| Formula | Symmetry | System | Functional | Result | experiment |
|---|---|---|---|---|---|
| CdMg$_2$S$_2$Se | #36 | - | HSE06 | calculated E$_{gap}$ 3.41 eV | - |
| MoPt2Cu | P4/mmm | Re substituting for Mo, 1 in 8 | PBEsol | density of electronic states g(E) within roughly 0.4 eV on either side of the Fermi level 0.565 states/eV per atom | - |
| (1 0 0)-oriented IrNb$_2$Si$_2$ surface | #127 | 9.2 Å film | r2SCAN | density of electronic states g(E) within roughly 0.2 eV on either side of the Fermi level 0.574 states/eV per atom | - |
| hcp Ni | P63/mmc | - | WC | density of electronic states g(E) within roughly 0.4 eV on either side of the Fermi level 1.648 states/eV per atom; spin polarization near E$_F$ -70.37 %; maximum spin magnetic moment on a single atom 0.609 μB | Ni (fcc, Fm-3m): ordered moment 0.6 μB (for Ni, 0 K, neutron diffraction) |
| AlInBP$_3$ | #156 | As$_{\mathrm{P}}$ defect (next to 1 B), 1 in 27 | PBEsol | energy of substitution 0.57 eV | - |
| In$_3$RhIrTi$_3$ | #143 | Pt$_{\mathrm{Rh}}$ defect, 1 in 6 | PBEsol | density of electronic states g(E) within roughly 0.4 eV on either side of the Fermi level 0.625 states/eV per atom | - |
| MoZrS$_2$Te$_2$ | #156 | neutral V$_{\mathrm{S}}$ defect (next to 3 Mo), 24-atom cell | r²SCAN+rVV10 | density of electronic states g(E) within roughly 0.4 eV on either side of the Fermi level 0.490 states/eV per atom | - |
| (1 1 0)-oriented TlHg surface | #221 | 8.0 Å film | r2SCAN | calculated E$_{gap}$ 0.00 eV | - |